Computed values

## NbNi4P2 (P42/mnm)
GGA-PBEsol results
density of states within about 0.4 eV of the Fermi energy: 0.676 states/eV per atom
G<sub>VRH</sub>: 97.61 GPa
polycrystalline Young's modulus (Hill): 257.6 GPa
elastic constant C<sub>11</sub>: 351.1 GPa
elastic constant C<sub>12</sub>: 164.5 GPa
elastic constant C<sub>13</sub>: 191.6 GPa

## (100) InAl<sub>2</sub>As<sub>2</sub>Sb surface (I-4m2), slab thickness = 10.6 Å
GGA-PBEsol results
surface energy per unit area: 0.64 J m⁻²

## indium gallium phosphide (In<sub>2</sub>GaP<sub>3</sub>) (Pmm2), neutral indium-site vacancy (site 1 of 3), 24-atom host supercell, chemical potentials taken from the elemental phases
AM05 results
remark: doubtful: it includes the strain energy of another functional's geometry
formation energy E<sub>f</sub>: 3.97 eV

## Mg-La-Rh compound Mg<sub>9</sub>LaRh<sub>3</sub> (P-1), neutral magnesium-site vacancy (next to 1 La, 6 Mg and 3 Rh), periodic cell with 26 atoms
HSE results
density of states within about 0.4 eV of the Fermi energy: 0.422 states/eV per atom

## (100) LaNiSiN surface (P4/nmm), slab thickness = 3.8 Å
SevenNet-l3i5 (machine-learned potential) results
surface energy per unit area: 0.92 J m⁻²

## La-Pt-Al compound La<sub>2</sub>PtAl<sub>3</sub> (R-3m), neutral platinum-site vacancy, periodic cell with 24 atoms
rMS-RPBEl results
density of states within about 0.4 eV of the Fermi energy: 0.570 states/eV per atom

## Pd-Au compound Pd<sub>4</sub>Au<sub>5</sub> (I4/mmm), (100) face, slab thickness = 8.5 Å
MACE-MPA-0 (machine-learned potential) results
surface energy per unit area: 1.35 J m⁻²

## barium molybdenum oxide (Ba<sub>2</sub>MoO<sub>4</sub>) (I4/mmm)
r²SCAN results
unit-cell edge length a: 3.988 Å
length of lattice vector c: 13.64 Å
mass density: 6.653 g/cm^3
average nearest-neighbor distance ⟨d<sub>NN</sub>⟩: 2.226 Å
smallest interatomic separation: 1.994 Å